Formula; Symmetry; Theory; B0 [GPa]
ErMoB4; Pbam, no. 55; r2SCAN meta-GGA; 227
La10Si8N3; P-62m; r2SCAN meta-GGA; 70